DFT results

We ran r²SCAN+D4 on AgI6LaRb2 in P-3m1 (remark: without LO-TO splitting) and found that its highest Γ-point phonon frequency is 152 1/cm.